{"formula": "tetragonal CaAuZn2Ge", "sg": "I4mm, tetragonal", "xc": "revTPSS", "mean density of states in a window of roughly ±0.4 eV centred on EF [states/eV per atom]": 0.331}
{"formula": "cubic RhCoZnSn", "sg": "F-43m, cubic", "xc": "DFT-LDA", "remark": "doubtful: it includes the strain energy of another functional's geometry", "formation enthalpy [eV per atom]": -0.27}